Calculated properties

Sr4SiP4 (P42/nmc) was studied in r2SCAN+rVV10, where its number of electrons in occupied 3p states per Si atom equals 2.5, its number of electrons in occupied 3p states per P atom equals 4.6 and its occupied P 3p band centre relative to the VBM equals -1.57 eV.
Within DFT (r2SCAN), ThFe₂SiC (Cmcm, #63) is found to have a C11 of 259 GPa, a C12 of 95.7 GPa, a C13 of 111 GPa, a C22 of 282 GPa, a C23 of 51.2 GPa and a C33 of 250 GPa.